HSEsol gives MoMnFeAl [P4mm, no. 99] (+2.4% biaxial strain in the (100) plane) a density of states within about 0.2 eV of the Fermi level of 0.208 states/eV per atom, a mean Fermi velocity of 3.962 10⁵ m/s, an energy relative to the unstrained cell of 21.80 meV/atom and a mean in-plane stress, positive in tension of 11.41 GPa.
HSE06 predicts that Ga₂Al₂AsBi₃ [P3m1, no. 156] (on the lattice of Ga2Al2AsSb3) has a density of states within about 0.2 eV of the Fermi level of 0.031 states/eV per atom.
rVV10 gives Sn₃S₄Te₂ [P3̄m1, no. 164] a density of states within about 0.2 eV of the Fermi level of 0.389 states/eV per atom, a shear modulus (Hill average) of 12.91 GPa, a Young's modulus (Hill average) of 34.00 GPa, an elastic constant C11 of 71.10 GPa, an elastic constant C12 of 29.56 GPa and an elastic constant C13 of 16.75 GPa.
LDA gives YZn₂Si [Amm2, no. 38] (on the lattice of YZn2Ga) a density of states within about 0.2 eV of the Fermi level of 0.319 states/eV per atom.